First-principles data

splitting of a free C2F3 molecule into neutral CF2C and F fragments, parent molecule: trifluorovinyl radical / r2SCAN-D4//ωB97X-D3(BJ) (remark: not checked against measurements) / dissociation energy at 0 K: 4.91 eV
gaseous PGMEA, name: 1-methoxy-2-propyl acetate / ωB97M-V//ωB97X-D3(BJ) (remark: not checked against measurements) / adiabatic IP (cation undergoes rearrangement): 8.30 eV
gaseous PI2⁺, singlet, cation of: phosphorus diiodide / ωB97X-D3(BJ) / E_ZPE: 0.062 eV
clean RuAl(110) surface, surface Al atom (bonded to 6 Ru and 3 Al, and to N of the adsorbate; 0.1 Å above the adsorbate-free surface's top heavy atom) beside intact adsorbed NH, coverage 1.00 per nm² / r2SCAN+rVV10 / minimum Al–Ru bond length: 2.51 angstrom / maximum Al–Ru bond length: 2.75 angstrom / Al-Al bond length (min): 2.89 angstrom / largest bonded Al–Al distance: 2.99 angstrom / Al(surface)-N(adsorbate) bond distance: 1.87 angstrom
gas-phase TS for protolytic formation of Pt(CH2CHCH2)Cl from Pt(CH2CHCH2)2 and HCl with release of CH3CHCH2, singlet path / ωB97X-D3(BJ) / absolute value of the imaginary frequency: 922 cm^-1 / additional inter-reactant Pt–H bond distance: 1.98 angstrom / bond order (Mayer) of the additional Pt···H bonding interaction between the reactants: 0.16 / total Hirshfeld charge of the reactant 1 fragment: 0.47 e
bare TiN(100), reaction [C5H4N]* + Ru(tmm)(CO)3 → [C5H4N]Ru(tmm)(CO)2* + CO (Ru(tmm)(CO)3 = tricarbonyl(trimethylenemethane)ruthenium) at a full inhibitor layer of pyridine (bound by pyridine → C5H4N* + ½ H2; 4.5 per nm²), less one molecule per cell,, 1.78 nm² cell, gas at 10 Pa / transition-state theory on r2SCAN+rVV10 (remark: not checked against measurements; from a constrained structure, not a true saddle; the final products' energy is unknown; with estimated vibrations) / log10(r_net / s⁻¹) per site at 150 °C, competing reactions neglected: -53.0 / log10(r_net / s⁻¹) per site at 250 °C, competing reactions neglected: -43.3 / log10(r_net / s⁻¹) per site at 350 °C, competing reactions neglected: -36.7
amorphous SiO2 with 4.1 OH/nm², reaction O-[C6H15Si]* + MoCl5 → O-MoCl4* + [C6H15Si]Cl at a full inhibitor layer of butyl(dimethylamino)dimethylsilane (bound by SiMe2(nBu)(NMe2) + H* → SiC6H15* + C2H7N; 2.1 per nm²), 1.45 nm² cell, gas at 10 Pa / transition-state theory on optB88-vdW//r2SCAN+rVV10 (remark: not checked against measurements; an unconfirmed saddle; one patch of a glass that a learned potential made; the slab has a lower form; with estimated vibrations) / decadic logarithm of the rate coefficient in s⁻¹ for reaction out of the adsorbed state at 400 °C: -5.2
gas-phase formation of MoH(O)2F and Al(CH3)2F from MoO2F2 and AlH(CH3)2 via ligand exchange / PW6B95-D3(BJ)//ωB97X-D3(BJ) (remark: not checked against measurements) / enthalpy change at 298 K from the separated reactants to the singlet activated complex of step 2 of 2: -118.0 kJ mol⁻¹
the gas-phase dissociative electron attachment e⁻ + Si(nBu)F3 → Si(nBu)F2⁻ + F / PBE0-D3(BJ)//ωB97X-D3(BJ) (remark: not checked against measurements) / thermochemical threshold at 0 K: 5.30 eV
gas-phase dissociative ionization e⁻ + MoCl4(PMe3) → MoCl4⁺ + PMe3 + 2 e⁻ / ωB97M-V//ωB97X-D3(BJ) (remark: not checked against measurements) / thermochemical threshold at 0 K: 10.41 eV
elementary step CH2C* + * → CHC* + H* on TaSi2(10-12) with Si termination / rev-vdW-DF2 (remark: not checked against measurements) / energy change of the surface reaction, each species adsorbed on its own: -0.01 eV
glassy In2O3, O atom (bonded to 4 In; 3.05 Å from the defect) at an O vacancy (charge +2; the missing O was bonded to 3 In; nearest metals In at 2.5 Å, In at 2.7 Å, In at 2.8 Å, In at 2.9 Å and In at 3.6 Å) / HSE06 on r2SCAN geometries (remark: such values missed their lab check; a learned potential made the glass) / C_Q(¹⁷O): -1.35 MHz
ScCp2Cl adsorbed on Al/Sc-terminated Al3Sc(111) / detailed balance with unit sticking on r2SCAN+rVV10//rev-vdW-DF2 (remark: the same calculation in rev-vdW-DF2 missed its lab check on binding energies) / log10 of the desorption rate constant in s⁻¹ at 200 °C: 3.3 / log10 of the desorption rate constant in s⁻¹ at 300 °C: 5.8 / log10 of the desorption rate constant in s⁻¹ at 400 °C: 7.4
neutral C atom interacting with a neutral Xe atom in vacuum, lowest electronic state found, the interaction energy over the bare nuclei's repulsion / scalar-relativistic r2SCAN (remark: not checked against measurements) / screening function at an interatomic distance of 1.6 Å: 0.00158 / screening function at an interatomic distance of 1.8 Å: 0.000607 / screening function at an interatomic distance of 2 Å: 0.000144 / screening function at an interatomic distance of 2.2 Å: -6.73e-05 / screening function at an interatomic distance of 2.4 Å: -0.000147
low-density a-InGaZnO4 (ρ = 5.24 g/cm³), O atom (of a hydroxyl; neighbours Zn at 2.15 Å (which has 5 O), In at 2.21 Å (6 O), In at 2.31 Å (5 O); H at 0.967 Å; 0.97 Å from the defect) at interstitial H (charge -1; as a hydroxyl; nearest metals Zn at 2.6 Å, In at 2.7 Å, In at 2.7 Å, Ga at 3.0 Å and Ga at 3.3 Å) / r2SCAN (remark: such values missed their lab check; a learned potential made the glass; metals trap two of the electrons, and in HSE06 such forms are almost never as stable as charge +1; includes a lasting rearrangement of the glass) / C_Q(¹⁷O): -6.57 MHz / quadrupolar asymmetry parameter ηQ: 0.19
aqueous oxidation of the Si-H bond of SiH-H on an edge of a ten-atom cage cut from silicon and capped with H, as on a (100) face (a cluster model of silicon) by peracetic acid, 3 further explicit waters, etchant at 1 mol/L, multistep oxidation / ωB97M-V/SMD//B3LYP-D4 (remark: this method missed its lab check) / ΔG‡ at 25 °C (maximum rise in G from the reactants or any prior minimum): 134.5 kJ mol⁻¹ / log10 of the pseudo-first-order Eyring rate constant per bond in s⁻¹ at 25 °C and 1 mol/L etchant: -10.8 / log10 of the bimolecular Eyring rate constant per bond (L mol⁻¹ s⁻¹, 25 °C, dilute limit): -10.8
single O adatom on a freestanding 1T-ZrS2 monolayer / HSE06 (remark: the same atoms are lower as another defect; such sites, shapes and spins missed their lab check) / N_↑ − N_↓ (q = +2): 0.0 μ_B / separation between the O atom and its closest neighbour, S, for q = +2: 1.64 angstrom / h_O above the outer atomic plane (q = +2): 0.34 angstrom / Bader charge of O for the defect in charge state +2: -1.15 e / N_↑ − N_↓ (q = +1): 1 μ_B / separation between the O atom and its closest neighbour, S, for q = +1: 1.56 angstrom
Sc-substituted GaN in the layered hexagonal phase, kept flat, with Sc at 33.3% cation-site occupancy, clamped to the wurtzite phase's (0001) plane at -1% biaxial strain, one quasi-random Ga32Sc16N48 cell / HSE06 on r2SCAN+rVV10 geometries (remark: not checked against measurements) / relative energy with respect to the wurtzite film: 387.7 meV per formula unit
a free-standing (100) film of 6 cation layers cut from α-PbO2-type (Pbcn) TiO2, indexed on a 4.5 × 5.5 × 4.9 Å cell, bare / PBEsol on r2SCAN+rVV10 geometries (remark: not checked against measurements) / surface energy per unit area (mean of both faces): 1.30 J/m^2 / absolute vacuum-level difference between the two surfaces: 0.00 eV
abstraction reaction Al(C2H5)3 + CH3 → Al(C2H4)(C2H5)2 + CH4 in the gas phase / ωB97X-D3(BJ) / r(C–H) of the reacting bond in the first reactant: 1.10 angstrom / Mayer's bond order for the reacting carbon-hydrogen bond in the first-listed reactant: 0.96 / Al partial charge in the first reactant (Hirshfeld scheme): 0.57 e / reaction-centre C charge in the first reactant by Hirshfeld partitioning: -0.12 e
pseudomorphic Co on Al(110) / PBEsol (remark: the same calculation in r2SCAN+rVV10 missed its lab check on wetting; includes a change of the substrate itself; a form with a torn or sheared substrate is lower) / incremental formation energy per atom of layer 1 vs. unstrained bulk metal (negative values indicate wetting): 0.05 eV / energy change per atom on transferring metal from its unstrained bulk to monolayer 2: 1.04 eV / γ(1 ML/substrate) − γ(bare substrate), with μ_metal = E_bulk: 0.07 J/m^2 / Eb(1 ML) = (E_slab + N E_atom − EML/slab)/N: 5.77 eV / burial energy per atom of the first monolayer, below the substrate's top layer: -0.80 eV
bare wurtzite ZnO(10-10), ordered monolayer of the phosphonic acid C4H11O3P (R-PO(OH)2 → RPO3H* + H*, R = butyl, H* on a surface anion), 2.39 molecules per nm², 2 per cell / rev-vdW-DF2 (remark: protons moved, so the layer isn't quite the equation's product) / number of gauche dihedrals in the tail chains: 0 per cell / average number of bonds between adsorbate and surface, Nb: 2 per molecule / mean d(O_mol–Zn_surf): 1.95 angstrom
SiClCH3 adspecies on the Si termination of CoSi2(111) / rev-vdW-DF2 (remark: this method missed its lab check) / E_f (vs. CH4(g), SiH4(g), HCl(g), H2(g)): -1.52 eV
a Si vacancy near the interface of SiO2 on Si0.75Ge0.25(001) strained to Si, 2.0 Å into the Si0.75Ge0.25 from interface 2, at a site bonded to 4 Si / r2SCAN (remark: one site in one model; one charge is only metastable; a nearby site is lower; a lower state of another sort isn't counted; includes a wider rearrangement of the stack; the carrier is trapped on other atoms nearby; not converged with the cell's size; the same calculation in HSE06 missed its lab check) / ε(+2/+1) − E_VBM, Si0.75Ge0.25: -0.16 eV